{"formula": "TiMo₄S₈Se₂", "sg": "No. 8", "case": "two-dimensional structure, number of layers: 1", "xc": "HSE06+D3(BJ)", "remark": "doubtful", "electron affinity χ [eV]": 5.8}
{"formula": "Ca₅In", "sg": "No. 123", "xc": "DFT (r2SCAN)", "density of electronic states g(E) within roughly 0.4 eV on either side of the Fermi level [states/eV per atom]": 0.871}
{"formula": "ZrPt12In3", "sg": "P4/mmm", "case": "Cd substituting for In (site 2 of 2), 1 in 6", "xc": "DFT (r2SCAN)", "lattice parameter along the a axis [Å]": 4.018, "unit-cell edge length c [Å]": 16.02, "mean dopant–neighbour distance over the 12 closest atoms [Å]": 2.847, "volumetric strain based on volume per atom [%]": -0.122}
{"formula": "Mg₂ScNbO₆", "sg": "No. 146", "case": "Hf_Nb center, sublattice concentration 1/4", "xc": "DFT (r2SCAN)", "remark": "doubtful", "substitutional energy [eV]": 0.8}
{"formula": "Bi-I", "case": "Ta_Bi center, sublattice concentration 1/32", "xc": "rev-vdW-DF2", "remark": "doubtful", "density of electronic states g(E) within roughly 0.4 eV on either side of the Fermi level [states/eV per atom]": 0.436}
{"formula": "Ti8Si", "sg": "I4/mmm", "case": "(100) surface, 17.2 Å film", "xc": "DFT (r2SCAN)", "avg. NN distance rNN [Å]": 2.726, "film thickness (nucleus to nucleus) [Å]": 15.76, "separation of the closest pair of atoms [Å]": 2.323}
{"formula": "Ba₂MgGa₃Al₄", "sg": "No. 115", "case": "v_Ga⁰ center (5-fold site), 30-atom simulation cell", "xc": "TASK", "density of electronic states g(E) within roughly 0.4 eV on either side of the Fermi level [states/eV per atom]": 0.296}
{"formula": "TiNbO₄", "sg": "No. 51", "case": "(1 0 0) facet, film thickness 3.9 Å", "xc": "hybrid DFT (HSE06)", "largest atomic spin magnetic moment [μ_B]": 0.315}